DFT results

Task: estimate the r²SCAN result for InZrIr₂ (space group Pmmm).
Answer: 5d-projected electron count per Ir site in the occupied bands 8.0, centre of gravity of the occupied Ir 5d states with respect to the Fermi energy -3.11 eV, 4d-projected electron count per Zr site in the occupied bands 2.9, centre of gravity of the occupied Zr 4d states with respect to the Fermi energy -3.51 eV, 5s-projected electron count per In site in the occupied bands 1.1 and centre of gravity of the occupied In 5s states with respect to the Fermi energy -7.12 eV

Q: What does r²SCAN+rVV10 give for AlPS4 (space group P21/c)?
A: The 3p-projected electron count per Al site in the occupied bands is 1.6, the 3p-projected electron count per P site in the occupied bands is 2.8, the 3p-projected electron count per S site in the occupied bands is 4.5 and the barycentre of the filled part of the S 3p band referenced to the valence band edge Ev is -2.54 eV.

Task: estimate the r²SCAN+rVV10 result for CsUTe2Cl (space group P21/m).
Answer: 5p-projected electron count per Cs site in the occupied bands 6.0, barycentre of the filled part of the Cs 5p band referenced to the valence band edge Ev -8.35 eV, 6d-projected electron count per U site in the occupied bands 2.3, 5f-projected electron count per U site in the occupied bands 2.9, barycentre of the filled part of the U 5f band referenced to the valence band edge Ev -0.53 eV and 5s-projected electron count per Te site in the occupied bands 1.7

Task: estimate the r²SCAN result for UNpNiOs (space group F-43m).
Answer: 6d-projected electron count per U site in the occupied bands 3.1, centre of gravity of the occupied U 6d states with respect to the Fermi energy -2.83 eV, 5f-projected electron count per U site in the occupied bands 3.0, centre of gravity of the occupied U 5f states with respect to the Fermi energy -1.33 eV, 6d-projected electron count per Np site in the occupied bands 2.8 and centre of gravity of the occupied Np 6d states with respect to the Fermi energy -2.92 eV

Task: estimate the r²SCAN result for EuNi2Si2N (space group I4/mmm).
Answer: 5d-projected electron count per Eu site in the occupied bands 1.6, centre of gravity of the occupied Eu 5d states with respect to the Fermi energy -3.63 eV, 4f-projected electron count per Eu site in the occupied bands 6.8, centre of gravity of the occupied Eu 4f states with respect to the Fermi energy -0.52 eV, 3d-projected electron count per Ni site in the occupied bands 8.9 and centre of gravity of the occupied Ni 3d states with respect to the Fermi energy -2.59 eV

Q: What does r²SCAN give for PtNiPuU (space group F4̄3m)?
A: The 6d-projected electron count per U site in the occupied bands is 2.8, the centre of gravity of the occupied U 6d states with respect to the Fermi energy is -3.16 eV, the 5f-projected electron count per U site in the occupied bands is 3.0, the centre of gravity of the occupied U 5f states with respect to the Fermi energy is -1.23 eV, the 6d-projected electron count per Pu site in the occupied bands is 2.6 and the centre of gravity of the occupied Pu 6d states with respect to the Fermi energy is -2.88 eV.

Task: estimate the r²SCAN+rVV10 result for LaAc2ThBi4 (space group P2/m).
Answer: 5d-projected electron count per La site in the occupied bands 2.0, 4f-projected electron count per La site in the occupied bands 0.2, centre of gravity of the occupied La 4f states with respect to the Fermi energy -1.73 eV, 6d-projected electron count per Ac site in the occupied bands 2.0, 5f-projected electron count per Ac site in the occupied bands 0.3 and centre of gravity of the occupied Ac 5f states with respect to the Fermi energy -3.23 eV

Q: What does r²SCAN give for Ga₂ZnPdSc₄ (space group R3̄m)?
A: The 4s-projected electron count per Ga site in the occupied bands is 1.3, the centre of gravity of the occupied Ga 4s states with respect to the Fermi energy is -6.68 eV, the 4p-projected electron count per Ga site in the occupied bands is 2.9 and the centre of gravity of the occupied Ga 4p states with respect to the Fermi energy is -2.35 eV.

Q: What does r²SCAN give for Pt₃Rh₁₂Fe (space group P4/mmm)?
A: The 3d-projected electron count per Fe site in the occupied bands is 6.4, the centre of gravity of the occupied Fe 3d states with respect to the Fermi energy is -3.58 eV, the 4d-projected electron count per Rh site in the occupied bands is 8.2, the centre of gravity of the occupied Rh 4d states with respect to the Fermi energy is -2.94 eV, the 5d-projected electron count per Pt site in the occupied bands is 8.8 and the centre of gravity of the occupied Pt 5d states with respect to the Fermi energy is -4.08 eV.

Task: estimate the r²SCAN result for ScPbRbF₆ (space group Imma).
Answer: 3d-projected electron count per Sc site in the occupied bands 1.0, barycentre of the filled part of the Sc 3d band referenced to the valence band edge Ev -3.68 eV, 2p-projected electron count per F site in the occupied bands 5.6 and barycentre of the filled part of the F 2p band referenced to the valence band edge Ev -2.75 eV

Task: estimate the r²SCAN+U result for MnCaF₅ (space group P2₁/c).
Answer: 3d-projected electron count per Mn site in the occupied bands 4.7, barycentre of the filled part of the Mn 3d band referenced to the valence band edge Ev -3.49 eV, 2p-projected electron count per F site in the occupied bands 5.7 and barycentre of the filled part of the F 2p band referenced to the valence band edge Ev -3.60 eV

Task: estimate the r²SCAN result for CsCl-type AuMg.
Answer: 5d-projected electron count per Au site in the occupied bands 9.8 and centre of gravity of the occupied Au 5d states with respect to the Fermi energy -5.08 eV

Task: estimate the r²SCAN+rVV10 result for LaBi2Cu2O4Te2 (space group I4/mmm).
Answer: 5d-projected electron count per La site in the occupied bands 1.1, centre of gravity of the occupied La 5d states with respect to the Fermi energy -4.28 eV, 4f-projected electron count per La site in the occupied bands 0.2, centre of gravity of the occupied La 4f states with respect to the Fermi energy -3.06 eV, 6s-projected electron count per Bi site in the occupied bands 1.7 and centre of gravity of the occupied Bi 6s states with respect to the Fermi energy -9.91 eV

Task: estimate the r²SCAN result for Ir₂BaGe₂ (space group P2₁/c).
Answer: 4p-projected electron count per Ge site in the occupied bands 3.0 and centre of gravity of the occupied Ge 4p states with respect to the Fermi energy -3.71 eV

Task: estimate the r²SCAN+rVV10 result for ZnK₂Se₂ (space group Ibam).
Answer: 3p-projected electron count per K site in the occupied bands 6.0, barycentre of the filled part of the K 3p band referenced to the valence band edge Ev -13.28 eV, 3d-projected electron count per Zn site in the occupied bands 10, barycentre of the filled part of the Zn 3d band referenced to the valence band edge Ev -5.95 eV, 4p-projected electron count per Se site in the occupied bands 5.3 and barycentre of the filled part of the Se 4p band referenced to the valence band edge Ev -1.22 eV

Q: What does r²SCAN give for RhNiSc₃ (space group P2₁/m)?
A: The 3d-projected electron count per Sc site in the occupied bands is 1.8, the centre of gravity of the occupied Sc 3d states with respect to the Fermi energy is -2.01 eV, the 3d-projected electron count per Ni site in the occupied bands is 8.9, the centre of gravity of the occupied Ni 3d states with respect to the Fermi energy is -2.28 eV, the 4d-projected electron count per Rh site in the occupied bands is 8.5 and the centre of gravity of the occupied Rh 4d states with respect to the Fermi energy is -2.85 eV.